Crystal; Space group; Case; Method; Bulk modulus K [GPa]
P2-sodium cobalt oxide; -; -; r2SCAN+U; 158
Zn3Sm; Pnma; -; DFT-PBE; 68
Ag4Mg2SmNd; P4/mmm; -; DFT-PBE; 61
LaAlSi2; P-3m1; -; DFT-r2SCAN; 79
Re3W2ScB4; Pmmm; -; DFT-r2SCAN; 318
NbHfN2; P4/mmm; treated as non-magnetic; DFT-r2SCAN; 300
Ag2GdSi2; I4/mmm; -; DFT-r2SCAN; 104
RuNi2Ta2; I4/mmm; -; DFT-r2SCAN; 252